Ta3Ni4(100) slab (space group #139), 7.8-Å-thick slab
functional: EAM (force field)
surface energy: 2.19 J/m2

MoRh3Al2(110) slab (space group #123), 4.0-Å-thick slab
functional: MACE-MPA-0 (machine-learned potential)
surface energy: 2.12 J/m2

Au2Ag3(001) slab (space group #12), 4.5-Å-thick slab
functional: PET-OMAD-S (machine-learned potential)
surface energy: 1.27 J/m2

pyroxene-type BiGaO3(001) slab, 14.9-Å-thick slab
functional: PET-OMat-S+D3(BJ) (machine-learned potential)
surface energy: 1.44 J/m2